DFT results

Calculations on FePd<sub>6</sub>Sb (P4/mmm) (biaxial ε<sub>∥</sub> = +3%, (001) plane) with DFT-PBEsol yield a strain normal to the (001) plane of -4.021 %.
Calculations on NaNbO<sub>6</sub>W (P-42<sub>1</sub>m) (biaxial ε<sub>∥</sub> = -1%, (001) plane) with DFT-HSE06 yield a strain normal to the (001) plane of 0.947 %.
With DFT-r2SCAN, we obtain for CaRuO4 (I41/amd) (-3% biaxial strain in the (001) plane) a strain normal to the (001) plane of 2.032 %.
With DFT-PBEsol, we obtain for U2OsC2 (I4/mmm) (+2.4% biaxial strain in the (001) plane) a strain normal to the (001) plane of -1.218 %.
Calculations on ordered Ge<sub>0.5</sub>Si<sub>0.5</sub>O<sub>2</sub> (P-42<sub>1</sub>m) (biaxial ε<sub>∥</sub> = +0.8%, (001) plane) with DFT-r2SCAN yield a strain normal to the (001) plane of -0.434 %.
With DFT-HSE06, we obtain for ordered Mg<sub>0.6</sub>Hg<sub>0.4</sub>Se (I-4m2) (biaxial ε<sub>∥</sub> = +1.5%, (001) plane) a strain normal to the (001) plane of -2.226 %.
With DFT-PBEsol, we obtain for BiN<sub>2</sub>U<sub>2</sub> (I4/mmm) (biaxial ε<sub>∥</sub> = +2.4%, (001) plane) a strain normal to the (001) plane of -2.380 %.
With DFT-PBEsol, we obtain for CrFe<sub>4</sub>Pt<sub>18</sub>V (I4/mmm) (biaxial ε<sub>∥</sub> = -0.8%, (001) plane) (remark: not the ground state) a strain normal to the (001) plane of 0.891 %.
With DFT-r2SCAN, we obtain for O<sub>8</sub>Si<sub>2</sub>SnZr (I-4) (biaxial ε<sub>∥</sub> = -1.5%, (001) plane) a strain normal to the (001) plane of 1.673 %.
With DFT-r2SCAN, we obtain for Ge<sub>4</sub>S<sub>2</sub>SeSn<sub>4</sub>Te<sub>5</sub> (P2/m) (biaxial ε<sub>∥</sub> = +1.5%, (001) plane) a strain normal to the (001) plane of -1.333 %.
Calculations on RhSn<sub>2</sub> (I4/mcm) (biaxial ε<sub>∥</sub> = +1%, (001) plane) with DFT-r2SCAN yield a strain normal to the (001) plane of -0.837 %.
Calculations on Cd<sub>2</sub>GaLiS<sub>4</sub> (I-4) (biaxial ε<sub>∥</sub> = +4.5%, (001) plane) with DFT-HSE06 yield a strain normal to the (001) plane of -5.918 %.
With DFT-r2SCAN, we obtain for LaOSe<sub>2</sub>Te (P4/nmm) (biaxial ε<sub>∥</sub> = +1.5%, (001) plane) a strain normal to the (001) plane of -0.940 %.
With DFT-HSE06, we obtain for Co2WSi3 (P-4m2) (+0.8% biaxial strain in the (001) plane) a strain normal to the (001) plane of -0.614 %.
Calculations on Co<sub>3</sub>FeMnNi<sub>3</sub> (P4mm) (biaxial ε<sub>∥</sub> = +1.2%, (001) plane) with DFT-PBEsol yield a strain normal to the (001) plane of -1.305 %.
With DFT-PBEsol, we obtain for MnPd5As (P4/mmm) (-1% biaxial strain in the (001) plane) (remark: not the ground state) a strain normal to the (001) plane of 1.156 %.
Calculations on Ba<sub>2</sub>OTe (P4/nmm) (biaxial ε<sub>∥</sub> = -2%, (001) plane) with DFT-HSE06 yield a strain normal to the (001) plane of 0.843 %.
With DFT-PBEsol, we obtain for Co<sub>2</sub>FeGa<sub>4</sub> (I4/mmm) (biaxial ε<sub>∥</sub> = +2.4%, (001) plane) a strain normal to the (001) plane of -2.715 %.
Calculations on Co<sub>4</sub>Ge<sub>2</sub>LaSc<sub>3</sub>Si<sub>2</sub> (I4mm) (biaxial ε<sub>∥</sub> = -1%, (001) plane) with DFT-r2SCAN yield a strain normal to the (001) plane of 1.298 %.